First-principles data

CdI2-type hafnium diselenide, (0001) plane strained biaxially by -0.8% by PBE+D3(BJ) -> lattice strain perpendicular to the (0001) planes 0.302 %
rhombohedral aluminum oxide in R3m, (0001) plane strained biaxially by -0.75% by r²SCAN -> lattice strain perpendicular to the (0001) planes 0.357 %
rhombohedral MoCo in R-3m, (0001) plane strained biaxially by -0.75% by GGA-PBE -> lattice strain perpendicular to the (0001) planes 0.385 %
rhombohedral Al5BN6 in R3, (0001) plane strained biaxially by +0.5% by GGA-PBEsol -> lattice strain perpendicular to the (0001) planes -0.319 %
rhombohedral Fe4GeSi3 in R3, (0001) plane strained biaxially by +1% by GGA-PBE -> lattice strain perpendicular to the (0001) planes -0.636 %
trigonal HfTi2Mo3N6 in P3m1, (0001) plane strained biaxially by +1.6% by r²SCAN -> lattice strain perpendicular to the (0001) planes -1.018 %
hexagonal NbPBr in P-6m2, (0001) plane strained biaxially by +1.5% by PBE+D3(BJ) -> lattice strain perpendicular to the (0001) planes -0.963 %
rhombohedral InGaAl3N5 in R3m, (0001) plane strained biaxially by +1% by GGA-PBE -> lattice strain perpendicular to the (0001) planes -0.404 %
trigonal CdGeSb2Se5 in P3m1, (0001) plane strained biaxially by +1% by rev-vdW-DF2 -> lattice strain perpendicular to the (0001) planes -1.087 %
Y2Sc3AlN6 in P3m1, +0.5% biaxial strain in the (0001) plane by DFT-LDA -> lattice strain perpendicular to the (0001) planes -0.249 %
rhombohedral Ga4AlP5 in R3m, (0001) plane strained biaxially by -1.5% by DFT-LDA -> lattice strain perpendicular to the (0001) planes 0.757 %
trigonal MgAl2SiO6 in P-3m1, (0001) plane strained biaxially by -1.5% by PBE+D3(BJ) -> lattice strain perpendicular to the (0001) planes 1.033 %
rhombohedral Zn2NCl in R3m, (0001) plane strained biaxially by +1% by PBE+D3(BJ) -> lattice strain perpendicular to the (0001) planes -0.554 %
rhombohedral Ti2Ni2AlSb in R3m, (0001) plane strained biaxially by -0.8% by GGA-PBEsol -> lattice strain perpendicular to the (0001) planes 0.582 %
L11 NiCu, (0001) plane strained biaxially by -2.4% by GGA-PBEsol -> lattice strain perpendicular to the (0001) planes 1.597 %
trigonal BiSbS2 in P3m1, (0001) plane strained biaxially by +3.6% by PBE+D3(BJ) -> lattice strain perpendicular to the (0001) planes -4.492 %
rhombohedral bismuth(III) telluride in R-3m, (0001) plane strained biaxially by -0.5% by PBE+D3(BJ) -> lattice strain perpendicular to the (0001) planes 0.555 %
hexagonal InVP2Br2 in P-6m2, (0001) plane strained biaxially by +1% by PBE+D3(BJ) -> lattice strain perpendicular to the (0001) planes -0.267 %
rhombohedral CdPbSSe in R3m, (0001) plane strained biaxially by -0.8% by GGA-PBEsol -> lattice strain perpendicular to the (0001) planes 0.907 %
trigonal CrMoCN in P3m1, (0001) plane strained biaxially by -2% by GGA-PBEsol -> lattice strain perpendicular to the (0001) planes 1.995 %
trigonal MoReS3Se in P3m1, (0001) plane strained biaxially by -3% by PBE+D3(BJ) -> lattice strain perpendicular to the (0001) planes 2.171 %
trigonal hafnium ditelluride in P-3m1, (0001) plane strained biaxially by +3.6% by PBE+D3(BJ) -> lattice strain perpendicular to the (0001) planes -1.679 %
TaNbCo4 in R-3m, +3% biaxial strain in the (0001) plane by GGA-PBEsol -> lattice strain perpendicular to the (0001) planes -1.987 %
trigonal MoSSe in P3m1, (0001) plane strained biaxially by -0.5% by PBE+D3(BJ) -> lattice strain perpendicular to the (0001) planes 0.185 %
β-germanium(IV) nitride, (0001) plane strained biaxially by -3% by GGA-PBEsol -> lattice strain perpendicular to the (0001) planes 1.728 %
trigonal Ge2Bi2Te5, (0001) plane strained biaxially by -1% by r2SCAN+rVV10 -> lattice strain perpendicular to the (0001) planes 0.984 %
rhombohedral YInAl2O6 in R32, (0001) plane strained biaxially by -2% by GGA-PBE -> lattice strain perpendicular to the (0001) planes 1.107 %
rhombohedral Al4HfZrC5 in R3m, (0001) plane strained biaxially by +1.6% by GGA-PBE -> lattice strain perpendicular to the (0001) planes -0.673 %
Pt3SSe5 in P3m1, +1% biaxial strain in the (0001) plane by PBE+D3(BJ) -> lattice strain perpendicular to the (0001) planes -1.403 %
trigonal WMoSe3Te in P3m1, (0001) plane strained biaxially by -3.6% by r2SCAN+D3(BJ) -> lattice strain perpendicular to the (0001) planes 1.645 %
trigonal MoAlGe in P3212, (0001) plane strained biaxially by +1.2% by GGA-PBEsol -> lattice strain perpendicular to the (0001) planes -0.506 %
trigonal vanadium disulfide in P-3m1, (0001) plane strained biaxially by +2.4% by PBE+D3(BJ) -> lattice strain perpendicular to the (0001) planes -1.351 %